Formula  Symmetry  Functional  Result
MgTaRu2  Fm-3m  r²SCAN  D_calc 11.26 g cm⁻³; energy relative to competing phases 10 meV atom⁻¹; cohesive energy (E_coh) 5.94 eV atom⁻¹; density of states at the Fermi level 0.70 per eV per atom
AgCdAlTe3  I-42d  r2SCAN+rVV10  D_calc 5.51 g cm⁻³; energy relative to competing phases 6 meV atom⁻¹; cohesive energy (E_coh) 3.06 eV atom⁻¹
Ho2Pd6Be  Fm-3m  r²SCAN  D_calc 11.20 g cm⁻³; energy relative to competing phases -69 meV atom⁻¹; density of states at the Fermi level 0.29 per eV per atom
HfV2O6  C2/m  r2SCAN+U  D_calc 5.10 g cm⁻³; energy relative to competing phases 57 meV atom⁻¹
Zr6CuO  P-1  r²SCAN  D_calc 6.77 g cm⁻³; energy relative to competing phases 90 meV atom⁻¹; density of states at the Fermi level 0.77 per eV per atom
CrSeCl  Pmmn  r2SCAN+rVV10  D_calc 4.31 g cm⁻³; energy relative to competing phases 21 meV atom⁻¹; cohesive energy (E_coh) 3.75 eV atom⁻¹
anti-Ruddlesden-Popper Sr4P2O  I4/mmm  r2SCAN+rVV10  D_calc 3.90 g cm⁻³; energy relative to competing phases -32 meV atom⁻¹; cohesive energy (E_coh) 4.34 eV atom⁻¹
Ba4Zn3Ga5  P-6m2  r²SCAN  D_calc 5.28 g cm⁻³; energy relative to competing phases 30 meV atom⁻¹; cohesive energy (E_coh) 2.66 eV atom⁻¹; density of states at the Fermi level 0.53 per eV per atom
YZr2N3  Immm  r²SCAN  D_calc 6.79 g cm⁻³; energy relative to competing phases 34 meV atom⁻¹; density of states at the Fermi level 0.27 per eV per atom
pyrite-type PdN2  Pa-3  r²SCAN  D_calc 7.02 g cm⁻³; energy relative to competing phases 433 meV atom⁻¹; cohesive energy (E_coh) 4.14 eV atom⁻¹; density of states at the Fermi level 0.038 per eV per atom
Ta3Te2  I4/mmm  rev-vdW-DF2  D_calc 11.86 g cm⁻³; energy relative to competing phases 4 meV atom⁻¹; density of states at the Fermi level 0.50 per eV per atom
Sc4GeTe3  Pm-3m  r²SCAN  D_calc 5.42 g cm⁻³; energy relative to competing phases 91 meV atom⁻¹; cohesive energy (E_coh) 4.54 eV atom⁻¹; density of states at the Fermi level 0.42 per eV per atom